DFT results

Calculations on a (112̄0)-oriented film of Ta₄SnC₂P (~8 Å thick, indexed on the ordered crystal's axes, outermost Sn replaced by Si) with HSE06 hybrid DFT yield a computed band gap Eg of 0.0 eV.
Calculations on α-iron(III) oxide with HSE06 hybrid DFT yield a computed band gap Eg of 2.3 eV. When Fe2O3 (R-3c) is measured, the band gap is 2.1 eV (hematite, n-type).